DFT results

InAlBAs3 in Cm
functional: PBEsol
shear modulus (Hill average): 44.62 GPa
Young's modulus (Hill average): 112.6 GPa
Poisson's ratio (Hill average): 0.261
Vickers hardness (empirical estimate): 6.738 GPa
longitudinal speed of sound in a polycrystal: 5.255 km/s

RbHgBiBr3Cl3 in P1
functional: MACE-MPA-0 (machine-learned potential)
shear modulus (Hill average): 3.48 GPa
Young's modulus (Hill average): 8.71 GPa
highest zone-centre vibration of the computed cell: 235.4 cm⁻¹
energy of mixing from RbHgBiBr6 and RbHgBiCl6 in the P312 structure: -2.599 meV/atom
Poisson's ratio (Hill average): 0.253
longitudinal speed of sound in a polycrystal: 1.630 km/s